Calculated properties

[r2SCAN] Ni2ZnGaGe2 in R3m: net magnetic moment μ = 0.00 μB per atom
[PBEsol] Y2Mg11Si in P4/nmm, #129: net magnetic moment μ = 0.00 μB per atom
[r2SCAN] Be2GaGeSiN5 in C222, #21: net magnetic moment μ = 0.00 μB per atom
[r2SCAN] Ba2VN3 in Cmce: net magnetic moment μ = 0.00 μB per atom
[r2SCAN+U] LiCo15(TeO3)8F16 in P1, #1 (remark: the magnetic order is undecided): net magnetic moment μ = 0.03 μB per atom
[r2SCAN] Fe8Co16Sn7Si in Fm-3m: net magnetic moment μ = 1.50 μB per atom
[r2SCAN+rVV10] Al7Cr3Te14 in P-3, #147 (remark: the magnetic order is undecided): net magnetic moment μ = 0.46 μB per atom
[r2SCAN+rVV10] K2BiInS4 in P2/c, #13: net magnetic moment μ = 0.00 μB per atom